{"compound": "β-Si3N4", "system": "tantalum interstitial (Ta_i), charge -2, spin 1/2, about C1 symmetry, nucleus: N with 3 Si at 1.70 to 1.82 Å, 3.25 Å from the atom with the most spin", "method": "HSE06", "remark": "a lower, rearranged state exists", "¹⁴N HFC principal value Aii (lowest in magnitude) [MHz]": 3.81, "¹⁴N principal hyperfine coupling constant (middle by magnitude) [MHz]": 3.90, "¹⁴N HFC tensor principal value of greatest magnitude [MHz]": 6.33, "part of the ¹⁴N hyperfine constant a_iso due to core-electron spin polarization [MHz]": -0.57}
{"compound": "wurtzite AlN", "system": "oxygen–hydrogen defect pair (O_N–H_i), charge +1, spin 1/2, about Cs symmetry, nucleus: N with 4 Al at 1.89 to 1.92 Å and 1 H at 2.14 Å, 2.14 Å from the atom with the most spin", "method": "HSE06", "remark": "this charge is never the stable one", "¹⁴N HFC principal value Aii (lowest in magnitude) [MHz]": 5.79, "¹⁴N principal hyperfine coupling constant (middle by magnitude) [MHz]": 5.81, "¹⁴N HFC tensor principal value of greatest magnitude [MHz]": 14.6, "part of the ¹⁴N hyperfine constant a_iso due to core-electron spin polarization [MHz]": -2.59}
{"compound": "3C-SiC", "system": "nitrogen–vacancy defect pair (N_C–V_C), 3C polytype, charge 0, spin 1/2, about Cs symmetry, nucleus: N with 3 Si at 1.79 to 1.80 Å, part of the defect, 3.63 Å from the atom with the most spin", "method": "HSE06", "¹⁴N HFC principal value Aii (lowest in magnitude) [MHz]": -2.50, "¹⁴N principal hyperfine coupling constant (middle by magnitude) [MHz]": -2.55, "¹⁴N HFC tensor principal value of greatest magnitude [MHz]": -3.12, "part of the ¹⁴N hyperfine constant a_iso due to core-electron spin polarization [MHz]": 0.25}
{"compound": "sinoite (Si2N2O)", "system": "vacancy–vacancy defect pair (V_O–V_O), charge +1, spin 1/2, about Cs symmetry, nucleus: N with 3 Si at 1.70 to 1.75 Å, 1.7 Å from the atom with the most spin, mean of 2 alike", "method": "HSE06", "remark": "this charge is never the stable one", "¹⁴N HFC principal value Aii (lowest in magnitude) [MHz]": 14.3, "¹⁴N principal hyperfine coupling constant (middle by magnitude) [MHz]": 14.5, "¹⁴N HFC tensor principal value of greatest magnitude [MHz]": 23.0, "part of the ¹⁴N hyperfine constant a_iso due to core-electron spin polarization [MHz]": -2.45}
{"compound": "wurtzite GaN", "system": "nickel substitutional on gallium (Ni_Ga), charge 0, spin 3/2, about C3v symmetry, nucleus: N with 1 Ni at 1.95 Å and 3 Ga at 1.95 Å, 1.95 Å from the atom with the most spin, mean of 4 alike", "method": "HSE06", "¹⁴N HFC principal value Aii (lowest in magnitude) [MHz]": 7.59, "¹⁴N principal hyperfine coupling constant (middle by magnitude) [MHz]": 7.85, "¹⁴N HFC tensor principal value of greatest magnitude [MHz]": 15.7, "part of the ¹⁴N hyperfine constant a_iso due to core-electron spin polarization [MHz]": -3.46}
{"compound": "α-quartz SiO2", "space_group": "P3221", "system": "aluminum–nitrogen defect pair (Al_Si–N_O), charge 0, spin 1, about C1 symmetry, nucleus: N with 1 Si at 1.77 Å and 1 Al at 1.93 Å, part of the defect and with the most spin", "method": "HSE06", "¹⁴N HFC principal value Aii (lowest in magnitude) [MHz]": -21.8, "¹⁴N principal hyperfine coupling constant (middle by magnitude) [MHz]": 43.8, "¹⁴N HFC tensor principal value of greatest magnitude [MHz]": 44.7, "part of the ¹⁴N hyperfine constant a_iso due to core-electron spin polarization [MHz]": -43.2}
{"compound": "monoclinic ZrO2", "space_group": "P21/c", "system": "nitrogen–hydrogen defect pair (N_O–H_i), charge +1, spin 1/2, on the O site with 3 Zr at a mean 2.09 Å, about C1 symmetry, nucleus: N with 1 H at 1.03 Å and 3 Zr at 2.21 to 2.37 Å, part of the defect and with the most spin", "method": "HSE06", "remark": "this charge is never the stable one", "¹⁴N HFC principal value Aii (lowest in magnitude) [MHz]": -13.6, "¹⁴N principal hyperfine coupling constant (middle by magnitude) [MHz]": -14.6, "¹⁴N HFC tensor principal value of greatest magnitude [MHz]": 100, "part of the ¹⁴N hyperfine constant a_iso due to core-electron spin polarization [MHz]": -38.0}